DFT results

La2AgZn4Ga3 (space group P-4m2) by DFT-r2SCAN (remark: metallic, and in good metals electrons carry most of the heat) -> Pugh's ductility index (B/G) 1.86, compressional wave velocity 4.38 km s⁻¹, vt 2.45 km s⁻¹, vm 2.73 km s⁻¹, θ_Debye 300 K, minimum lattice thermal conductivity 0.70 W/m-K